DFT results

| Formula | Method | Lowest optical phonon at the zone centre (negative if imaginary) [cm⁻¹] |
|---|---|---|
| NaTl-type LiAl | GGA-PBE | 266.9 |